DFT results

When beryllium (space group P6_3/mmc) (at a pressure of 10 GPa) is calculated with LDA, the calculated energy gap is 0.00 eV. As measured, Be (P63/mmc) at ambient pressure has a band gap of 0 eV (a metal, no gap).
When CHfNTi (space group P3m1) is calculated with PBE, the calculated energy gap is 0.00 eV.